GaSb [P4/mmm, no. 123] / RPBE / D(E) averaged from about 0.2 eV below to about 0.2 eV above E_F 0.416 states/eV per atom